CaZrSiO₅ (P-1, triclinic) | DFT-r2SCAN | density ρ: 3.89 g/cm³ | ΔE vs. competing phases: 18 meV/atom | crystal binding energy relative to isolated atoms: 6.76 eV per atom
Ba₂La₃As₄ (R-3m, rhombohedral) | DFT-r2SCAN | density ρ: 5.00 g/cm³ | ΔE vs. competing phases: 31 meV/atom | crystal binding energy relative to isolated atoms: 4.61 eV per atom | density of states at the Fermi energy: 0.24 per eV per atom
LiIr (P6₃/mmc, hexagonal) | DFT-r2SCAN | density ρ: 12.47 g/cm³ | crystal binding energy relative to isolated atoms: 4.61 eV per atom | density of states at the Fermi energy: 0.54 per eV per atom
KAgBr4 (P21/c) | r2SCAN+rVV10 | density ρ: 4.21 g/cm³ | crystal binding energy relative to isolated atoms: 2.46 eV per atom